Crystal; Case; Functional; Remark; Result
amorphous HfO₂ surface with an OH density of 6.7 nm⁻²; inhibitor layer of imidazole (bound by imidazole + OH* → C3H3N2* + H2O), 1.19 nm² supercell; optB88-vdW//r²SCAN+rVV10; "r2SCAN+rVV10 missed its lab check on layers' densities and losses; one patch of a glass that a learned potential made; the full layer is unfavourable at 200 °C and 100 Pa"; "reaction energy per added molecule (from 2.5 to 3.3 per nm²) 0.42 eV; reaction energy per added molecule (from 3.3 to 4.2 per nm²) 0.70 eV"
Mo(110) (clean surface); inhibitor layer of butyl(dimethylamino)dimethylsilane (bound by SiMe2(nBu)(NMe2) → SiC8H20N* + ½ H2), 1.54 nm² supercell; r²SCAN+rVV10; this method missed its lab check on layers' densities and losses; "reaction energy per added molecule (from 0 to 0.7 per nm²) -1.95 eV; reaction energy per added molecule (from 0.7 to 1.3 per nm²) -1.72 eV; reaction energy per added molecule (from 1.3 to 2 per nm²) -0.84 eV"
W(110) (clean surface); inhibitor layer of ethanol (bound by EtOH → C2H5O* + ½ H2), 1.48 nm² supercell; RPBE//r²SCAN+rVV10; r2SCAN+rVV10 missed its lab check on layers' densities and losses; "reaction energy per added molecule (from 0 to 0.7 per nm²) -0.79 eV; reaction energy per added molecule (from 0.7 to 1.3 per nm²) -0.60 eV; reaction energy per added molecule (from 1.3 to 2.7 per nm²) -0.55 eV; reaction energy per added molecule (from 2.7 to 3.4 per nm²) -0.59 eV; reaction energy per added molecule (from 3.4 to 4.7 per nm²) -0.22 eV; reaction energy per added molecule (from 4.7 to 5.4 per nm²) 0.26 eV"
amorphous Al₂O₃ surface with an OH density of 7.2 nm⁻²; inhibitor layer of methanethiol (bound by MeSH + OH* → CH3S* + H2O), 1.11 nm² supercell; rev-vdW-DF2//r²SCAN+rVV10; "r2SCAN+rVV10 missed its lab check on layers' densities and losses; one patch of a glass that a learned potential made; the slab has a lower form"; "reaction energy per added molecule (from 0 to 0.9 per nm²) 0.21 eV; reaction energy per added molecule (from 0.9 to 1.8 per nm²) 0.23 eV; reaction energy per added molecule (from 1.8 to 2.7 per nm²) 0.14 eV; reaction energy per added molecule (from 2.7 to 3.6 per nm²) 0.32 eV"
amorphous SiO₂ surface with an OH density of 4.1 nm⁻²; inhibitor layer of pinacolborane (bound by HBpin + H* → BC6H12O2* + H2), 1.45 nm² supercell; ωB97M-V//r²SCAN+rVV10; "r2SCAN+rVV10 missed its lab check on layers' densities and losses; one patch of a glass that a learned potential made; sensitive to the site; the slab has a lower form; this layer may not form"; "reaction energy per added molecule (from 0 to 0.7 per nm²) -1.78 eV; reaction energy per added molecule (from 0.7 to 1.4 per nm²) -1.21 eV; reaction energy per added molecule (from 1.4 to 2.1 per nm²) -1.52 eV; reaction energy per added molecule (from 2.1 to 2.8 per nm²) -1.02 eV; reaction energy per added molecule (from 2.8 to 3.4 per nm²) -0.41 eV"
adsorbate-free Ru(0001) surface; ordered monolayer of the thiol C7H8S (R-SH → RS* + ½ H2, R = benzyl); BEEF-vdW on rev-vdW-DF2 geometries; "not checked against measurements; a small difference, which magnifies errors"; "reaction energy per added molecule (on going from 3.17 to 3.97 per nm², negative if favourable) -1.6 eV; reaction energy per added molecule (on going from 3.97 to 4.54 per nm², negative if favourable) -0.8 eV"
Cu(111) (clean surface); inhibitor layer of trimethoxy(propyl)silane (bound by Si(nPr)(OMe)3 → SiC6H15O3* + ½ H2), 1.48 nm² supercell; optB88-vdW//r²SCAN+rVV10; "r2SCAN+rVV10 missed its lab check on layers' densities and losses; the full layer is bonded otherwise than a lone molecule; the full layer is unfavourable at 200 °C and 100 Pa; this layer may not form"; "reaction energy per added molecule (from 1.3 to 2 per nm²) -0.12 eV; reaction energy per added molecule (from 2 to 2.7 per nm²) 1.35 eV"
pristine (100) surface of TiN; inhibitor layer of butanethiol (bound by BuSH → C4H9S* + ½ H2), 1.78 nm² supercell; RPBE//r²SCAN+rVV10; r2SCAN+rVV10 missed its lab check on layers' densities and losses; "reaction energy per added molecule (from 0 to 0.6 per nm²) -0.22 eV; reaction energy per added molecule (from 0.6 to 1.1 per nm²) -0.30 eV; reaction energy per added molecule (from 1.1 to 1.7 per nm²) -0.09 eV; reaction energy per added molecule (from 1.7 to 2.2 per nm²) -0.28 eV; reaction energy per added molecule (from 2.2 to 3.4 per nm²) -0.22 eV; reaction energy per added molecule (from 3.4 to 3.9 per nm²) 0.28 eV"
β-Si3N4(0001) with 6.0 OH and 6.0 NH per nm²; ordered monolayer of the silanetriol C2H8O3Si (O-H* + R-Si(OH)3 → O-Si(OH)2R* + H2O, R = ethyl); optB88-vdW on rev-vdW-DF2 geometries; "not checked against measurements; the silanes aren't cross-linked; a small difference, which magnifies errors"; reaction energy per added molecule (on going from 2.00 to 4.00 per nm², negative if favourable) -0.7 eV